Calculated properties

We ran r2SCAN meta-GGA on EuAgP (europium silver phosphide) [P63/mmc] and found that its stiffness coefficient c11 is 144 GPa, its stiffness coefficient c12 is 55.1 GPa, its stiffness coefficient c13 is 36.9 GPa, its stiffness coefficient c33 is 78.3 GPa and its stiffness coefficient c44 is 37.2 GPa.